DFT results

N12 run on TiWCu, (100) thin film, about 8 Å thick, orientation given in the ordered crystal's axes, with nickel in place of the outermost copper finished: work function = 3.5 eV